vdW-DF2 gives P_Ru⁰ in Ru2EuP2 [I4/mmm] (25-atom cell) a density of states within about 0.4 eV of the Fermi level of 1.200 states/eV per atom, a spin polarisation near the Fermi level of 66.02 %, a net spin moment of the cell of 33.87 μB and a largest spin moment on one atom of 6.465 μB.
HSE06 predicts that Co3Al3Si [R-3m] has a density of states within about 0.4 eV of the Fermi level of 0.255 states/eV per atom, a spin polarisation near the Fermi level of 22.19 % and a largest spin moment on one atom of 0.656 μB.